DFT results

Compound	Space group	Method	Remark	Result
calcium metatantalate	P4/mmm	r2SCAN meta-GGA	doubtful	directional harmonic mean hole mass ⟨1/m_h*⟩⁻¹ 1.492 m_0
ZnHgTi2O6	R3	DFT-LDA	-	directional harmonic mean hole mass ⟨1/m_h*⟩⁻¹ 1.393 m_0
Mg2ZrO4	C2/m	optPBE-vdW	-	directional harmonic mean hole mass ⟨1/m_h*⟩⁻¹ 1.022 m_0
ZrTiSnS6	P3m1	rVV10	-	directional harmonic mean hole mass ⟨1/m_h*⟩⁻¹ 0.749 m_0
NaCa2CsCl6	R3	SCAN	doubtful	directional harmonic mean hole mass ⟨1/m_h*⟩⁻¹ 2.472 m_0
Cd3Zn4Se7	R3m	r²SCAN+rVV10	-	directional harmonic mean hole mass ⟨1/m_h*⟩⁻¹ 0.348 m_0
CrGaV2O8	C2/m	DFT (PBEsol)	doubtful	directional harmonic mean hole mass ⟨1/m_h*⟩⁻¹ 3.771 m_0
NaCd2GaSe2S2	Fmm2	r2SCAN meta-GGA	-	directional harmonic mean hole mass ⟨1/m_h*⟩⁻¹ 0.448 m_0; max. Γ phonon freq. (computed cell) 339.6 cm-1; ΔE_mix vs. I-42m NaCd2GaS4 and I-42m NaCd2GaSe4 3.893 meV atom⁻¹
calcium ferrate(VI)	I41/a	r²SCAN+rVV10	-	directional harmonic mean hole mass ⟨1/m_h*⟩⁻¹ 3.676 m_0; maximum local spin moment 1.325 Bohr magnetons
Rb2TaSCl5	I4mm	DFT (PBEsol)	doubtful	directional harmonic mean hole mass ⟨1/m_h*⟩⁻¹ 1.615 m_0
Cd2Ge2As3P	C2	HISS	-	directional harmonic mean hole mass ⟨1/m_h*⟩⁻¹ 0.151 m_0; ΔE_mix vs. I-42d CdGeP2 and I-42d CdGeAs2 3.118 meV atom⁻¹
Li3TaSe3S	Cm	r2SCAN meta-GGA	-	directional harmonic mean hole mass ⟨1/m_h*⟩⁻¹ 1.394 m_0
CsCaBr2Cl	Cmmm	TASK	doubtful	directional harmonic mean hole mass ⟨1/m_h*⟩⁻¹ 1.557 m_0
KNaCa2I2Br4	Amm2	r2SCAN meta-GGA	doubtful	directional harmonic mean hole mass ⟨1/m_h*⟩⁻¹ 1.141 m_0
aluminium niobate	Cmmm	SCAN+rVV10	-	directional harmonic mean hole mass ⟨1/m_h*⟩⁻¹ 1.617 m_0
GaPSiS	P3m1	DFT-LDA	-	directional harmonic mean hole mass ⟨1/m_h*⟩⁻¹ 0.395 m_0
K2NaSbO4	I-4	PBEsol+D3	doubtful	directional harmonic mean hole mass ⟨1/m_h*⟩⁻¹ 6.808 m_0
Cu2ScInW4O16	C2	DFT (PBEsol)	-	directional harmonic mean hole mass ⟨1/m_h*⟩⁻¹ 1.980 m_0; Hill shear modulus 51.83 GPa; polycrystalline Young's modulus (Hill) 138.0 GPa; max. Γ phonon freq. (computed cell) 847.4 cm-1; ΔE_mix vs. C2/c CuInW2O8 and C2/c CuScW2O8 0.599 meV atom⁻¹; Poisson's ratio ν_H in the Hill approximation 0.331
Mg3PI3	Pm	r2SCAN meta-GGA	doubtful	directional harmonic mean hole mass ⟨1/m_h*⟩⁻¹ 0.699 m_0
CsNaTe	P-6m2	DFT (PBEsol)	-	directional harmonic mean hole mass ⟨1/m_h*⟩⁻¹ 0.605 m_0; Hill shear modulus 7.75 GPa; polycrystalline Young's modulus (Hill) 19.78 GPa; stiffness matrix element C11 33.57 GPa; stiffness matrix element C12 16.39 GPa
ordered Cs1.5K0.5S	P-4m2	DFT (PBEsol)	-	directional harmonic mean hole mass ⟨1/m_h*⟩⁻¹ 1.917 m_0; Hill shear modulus 5.86 GPa; polycrystalline Young's modulus (Hill) 15.71 GPa; stiffness matrix element C11 24.15 GPa; stiffness matrix element C12 15.08 GPa; stiffness matrix element C13 10.03 GPa
nickel diarsenide	C2/c	TASK	-	directional harmonic mean hole mass ⟨1/m_h*⟩⁻¹ 0.806 m_0
Mg4ZnCdS6	C2/m	r2SCAN meta-GGA	-	directional harmonic mean hole mass ⟨1/m_h*⟩⁻¹ 0.805 m_0; Hill shear modulus 47.76 GPa; polycrystalline Young's modulus (Hill) 120.0 GPa; Poisson's ratio ν_H in the Hill approximation 0.257; polycrystalline longitudinal sound velocity 6.352 km s⁻¹
HfSn2SSe5	P3m1	PBEsol+SOC	-	directional harmonic mean hole mass ⟨1/m_h*⟩⁻¹ 0.372 m_0